| crystal | space group | case | functional | remark | average volume per atom [Å^3/atom] |
|---|---|---|---|---|---|
| D022 TiAl3 | I4/mmm | - | EAM (force field) | doubtful: it relaxed to a cell whose proportions differ from the given one's by over 8% | 17 |
| Li2ZrO3 | Cmmm | - | r²SCAN | - | 11 |
| Cs2LiSb | F-43m | - | GGA-PBEsol | - | 37 |
| ZrSiC2 | P3m1 | at 5 GPa | SOGGA11 | - | 13 |
| K6O2S | P-31m | - | PBEsol0 | - | 30 |
| VFe4Pd | F-43m | - | MACE-MPA-0 (machine-learned potential) | - | 13 |
| RbKNaTaSe4 | I-4 | - | AM05 | - | 35 |
| RbNa2P | Fm-3m | - | DFT-LDA | - | 23 |
| CaNi3Al2 | P6/mmm | - | GGA-PBEsol | - | 15 |
| Li2PtO3 | C2/m | at 15 GPa | GGA-PBEsol | - | 8 |
| TiAgCu4 | F-43m | - | HSE | - | 13 |
| AsP5 | Cm | - | rVV10 | - | 21 |
| 4H-SnS2 | P63mc | (0001) in-plane biaxial strain of +4.5% | rev-vdW-DF2 | - | 24 |
| TiTaRuAl | Pmmm | - | HISS | - | 15 |
| Sr2Cu2CdO2S2 | I4/mmm | - | GGA-PBEsol | - | 17 |
| K2MgH3F | Immm | (001) in-plane biaxial strain of -1% | DFT-LDA | - | 14 |